{"formula": "orthorhombic NaH2AsO4·H2O", "sg": "P212121", "xc": "r2SCAN", "splitting of the top two valence bands [eV]": 0.00}
{"formula": "TmAcWO6", "sg": "P312", "xc": "r2SCAN", "splitting of the top two valence bands [eV]": 0.24}
{"formula": "double perovskite Sr2NdSbO6", "xc": "r2SCAN", "splitting of the top two valence bands [eV]": 0.00}
{"formula": "monoclinic C12H13ClN2O4", "sg": "P21", "xc": "r²SCAN+rVV10", "splitting of the top two valence bands [eV]": 0.00}
{"formula": "rhombohedral indium(III) oxide", "sg": "R3m", "xc": "r2SCAN", "splitting of the top two valence bands [eV]": 0.20}
{"formula": "monoclinic Rb2Cd2TeO6", "sg": "C2/m", "xc": "r2SCAN", "splitting of the top two valence bands [eV]": 0.09}
{"formula": "double perovskite Ba2ScTaO6", "sg": "Fm-3m", "xc": "r2SCAN", "splitting of the top two valence bands [eV]": 0.00}
{"formula": "rhombohedral LiCa2InCl6", "sg": "R3", "xc": "r²SCAN+rVV10", "splitting of the top two valence bands [eV]": 1.60}
{"formula": "monoclinic RbNaLi6Si2O8", "sg": "C2/m", "xc": "r2SCAN", "splitting of the top two valence bands [eV]": 0.04}
{"formula": "TlAs2O6", "sg": "P-31m", "xc": "r2SCAN", "splitting of the top two valence bands [eV]": 0.66}
{"formula": "hexagonal NaNbTe2", "sg": "P63/mmc", "xc": "r²SCAN+rVV10", "splitting of the top two valence bands [eV]": 0.00}
{"formula": "monoclinic Ca2Ti6O11N2", "sg": "Cm", "xc": "r2SCAN", "splitting of the top two valence bands [eV]": 0.14}
{"formula": "tetragonal Ba4CaTi5O15", "sg": "P4/mmm", "xc": "r2SCAN", "splitting of the top two valence bands [eV]": 0.00}
{"formula": "triclinic BaBi6O4(PO4)4", "sg": "P-1", "xc": "r2SCAN", "splitting of the top two valence bands [eV]": 0.00}
{"formula": "tetragonal Cu2CdI4", "sg": "P-42m", "xc": "r²SCAN+rVV10", "splitting of the top two valence bands [eV]": 0.00}
{"formula": "tetragonal BaLaSe2F", "sg": "P4/nmm", "xc": "r²SCAN+rVV10", "splitting of the top two valence bands [eV]": 0.00}
{"formula": "hexagonal actinium iodide", "sg": "P63/m", "xc": "r²SCAN+rVV10", "splitting of the top two valence bands [eV]": 0.00}
{"formula": "orthorhombic yttrium chromate(VI)", "sg": "Fddd", "xc": "r2SCAN", "splitting of the top two valence bands [eV]": 0.00}
{"formula": "triclinic C6H4BaN2O5", "sg": "P-1", "xc": "r²SCAN+rVV10", "splitting of the top two valence bands [eV]": 0.04}
{"formula": "monoclinic KZn2AsH2", "sg": "P21/m", "xc": "r2SCAN", "splitting of the top two valence bands [eV]": 0.26}
{"formula": "spinel Ho2CdS4", "xc": "r²SCAN+rVV10", "splitting of the top two valence bands [eV]": 0.00}
{"formula": "orthorhombic ordered Ba0.75Sr0.25O", "sg": "Cmmm", "xc": "r2SCAN", "splitting of the top two valence bands [eV]": 0.00}
{"formula": "CeZnSbN", "sg": "P4/nmm", "xc": "r2SCAN", "splitting of the top two valence bands [eV]": 0.00}
{"formula": "rhombohedral lead sesquioxide", "sg": "R-3c", "xc": "r2SCAN", "splitting of the top two valence bands [eV]": 0.00}
{"formula": "orthorhombic C14H12Br2S3", "sg": "P21212", "xc": "r²SCAN+rVV10", "splitting of the top two valence bands [eV]": 0.00}
{"formula": "rhombohedral Cs4GeBr6", "sg": "R-3c", "xc": "r²SCAN+rVV10", "splitting of the top two valence bands [eV]": 0.00}
{"formula": "tetragonal Na2AgPSe4", "sg": "I-4", "xc": "r²SCAN+rVV10", "splitting of the top two valence bands [eV]": 0.54}
{"formula": "orthorhombic CsPbBr2Cl", "sg": "Cmcm", "xc": "r²SCAN+rVV10", "splitting of the top two valence bands [eV]": 0.27}
{"formula": "monoclinic CaBe(PO4)F", "sg": "P21/c", "xc": "r2SCAN", "splitting of the top two valence bands [eV]": 0.00}
{"formula": "hexagonal LaPoF", "sg": "P63/mmc", "xc": "r2SCAN", "splitting of the top two valence bands [eV]": 0.00}
{"formula": "monoclinic Cs2NaVSe4", "sg": "P21/m", "xc": "r²SCAN+rVV10", "splitting of the top two valence bands [eV]": 0.02}
{"formula": "tetragonal Zn2AuGaTe4", "sg": "I-42m", "xc": "r²SCAN+rVV10", "splitting of the top two valence bands [eV]": 0.00}